Computed values

Calculations on an O atom (bonded to 1 Ga and 2 Zn; 3.54 Å from the defect) at interstitial H (charge -1; as a hydroxyl; nearest metals Zn at 2.4 Å, Zn at 2.4 Å, In at 2.5 Å, Ga at 2.6 Å and In at 2.6 Å) in amorphous InGaZnO4 (cooled at 270 K/ps) with r2SCAN (remark: not checked against measurements; a learned potential made the glass; metals trap two of the electrons, and in HSE06 such forms are almost never as stable as charge +1; without the cell's charged background, about 0.2 eV higher per unit of positive charge; with the core hole its sign may differ) yield an initial-state O 1s binding energy relative to the average for oxygen in the defect-free film of -0.27 eV and an initial-state contribution to the O 1s binding energy shift, referenced to the same atom with no defect present of -0.17 eV.